PrSi2 (I41/amd): calculated and measured properties

### Density
| source | value | notes |
|---|---|---|
| DFT (PBE) | 5.16 g/cm³ | calculated |
| r2SCAN meta-GGA | 5.15 g/cm³ | calculated |
| experiment | 5.64 g/cm³ | β, X-ray |